DFT results

Compound, Symmetry, Theory, Elongation of the Wulff polyhedron, Flatness of the crystal's equilibrium form, Weighted surface energy of the Wulff shape [J/m^2], Formation energy E_f of 5 nm NPs [eV/atom], Particle sphericity from the Wulff construction
scandium bismuth telluride (Sc3Bi2Te), C2/m, DFT (r2SCAN), 1, 1, 0.436, -0.893, 0.81